Computed values

1. trigonal Co2PtNiCu4 in P3m1, (11-20)-oriented surface, 5.1-Å-thick slab: DFT-HSE06 work function 4.38 eV
2. rhombohedral LuHCl in R-3m, isolated sheet, 1-layer: rVV10 work function 3.34 eV